Within r²SCAN+rVV10 with HSE06 band edges, a film of monoclinic Ni3Sn4(20-1) on hexagonal CaIn2P2(0001) (remark: this method failed a lab check: a barrier's change between two metals on one substrate) is found to have an electron Schottky barrier of 1.11 eV and a hole Schottky barrier of 0.03 eV. the NiGe(212)/Ge(001) contact was studied in HSE06 (remark: an idealized interface; the same calculation in r2SCAN failed its lab check), where its electron SBH equals 0.61 eV and its Schottky barrier height to p-type material, φBp equals 0.13 eV. Within r²SCAN with HSE06 band edges, Ti5Si3 on AlGaN2(10-10) (remark: this method failed its lab check) is found to have an electron Schottky barrier of 1.30 eV and a hole Schottky barrier of 2.88 eV. Within r²SCAN+rVV10 with HSE06 band edges, the Pt(100)–arsenene monolayer interface (remark: this method failed a lab check: a barrier's change between two contacts, against spectra) is found to have an electron Schottky barrier of 0.904 eV and a hole Schottky barrier of 1.201 eV. Within r²SCAN+rVV10 with HSE06 band edges, Fd-3m LiGa(110) on R-3c LaAlO3(11-20) (remark: this method failed a lab check: a barrier's change between two metals on one substrate) is found to have an electron Schottky barrier of 0.88 eV and a hole Schottky barrier of 4.37 eV. C2/m Ni3Sn4(001) on Pnnm In4Se3(010) was studied in r²SCAN+rVV10 with HSE06 band edges (remark: this method failed a lab check: a barrier's change between two metals on one substrate), where its electron Schottky barrier equals 0.52 eV and its hole Schottky barrier equals 0.11 eV. Within r²SCAN with HSE06 band edges, Ta on InAlAs2(110) (remark: this method failed a lab check: a barrier's change between two contacts on one III–V crystal; this method failed a lab check: a barrier's change between two nitrides or other such compounds on Si or Ge) is found to have an electron Schottky barrier of 0.66 eV and a hole Schottky barrier of 0.70 eV. Within r²SCAN+rVV10 with HSE06 band edges, a film of MoSi2-type TaNi2(112) on orthorhombic GeS(100) (remark: this method failed a lab check: a barrier's change between two metals on one substrate) is found to have an electron Schottky barrier of 0.80 eV and a hole Schottky barrier of 0.89 eV.